compound & space group & system & functional & remark & formation energy [eV per atom] \\
\hline
CrMoCN & P3m1, #156 & - & BEEF-vdW & doubtful: it includes the strain energy of another functional's geometry & -0.2 \\
SrNiSO$_{2}$ & Cmcm, #63 & - & LDA & doubtful: it includes the strain energy of another functional's geometry & -1.6 \\
RuCoGaGe & F$\bar{4}$3m, #216 & - & PBEsol & - & -0.3 \\
K$_{2}$AuIBr$_{4}$ & C2/m, #12 & - & vdW-DF-cx & doubtful: it includes the strain energy of another functional's geometry & -1.2 \\
MgNi$_{3}$F$_{8}$ & R$\bar{3}$m, #166 & freestanding sheet, 1 layer & r2SCAN+rVV10 & - & -2.5 \\
K$_{2}$HOBr & P2$_{1}$/m, #11 & - & r2SCAN+D3(BJ)-ATM & - & -1.7 \\
IrSbP & P2$_{1}$/c, #14 & - & r2SCAN & - & -0.7 \\
ScPd$_{5}$Zn$_{4}$ & P4/mmm, #123 & - & PBEsol & - & -0.6 \\